First-principles data

surface reaction Al(acac)(CH3)2(ads) → Al(CH3)2(ads) + acac(ads) on RhAl(110) with Al/Rh termination, acac: acetylacetonate by rev-vdW-DF2 (remark: this method missed its lab check; only an estimate, as no saddle converged) -> activation barrier from the adsorbed reactant 1.17 eV, energy of the transition state relative to the gas-phase reactant -0.36 eV
Ge (Fd-3m), substitutional Bi on the Ge site at the (111) extrinsic stacking fault, charge state 0, carrier included as in heavily doped material, relative to the bulk site by PBEsol on rescaled r²SCAN geometries (VASP) (remark: not checked against measurements) -> site energy (1.2 Å from the fault's middle, in cubic stacking) -0.001 eV, site energy (2.0 Å from the fault's middle, in hexagonal stacking) -0.058 eV, site energy (4.5 Å from the fault's middle, in hexagonal stacking) -0.067 eV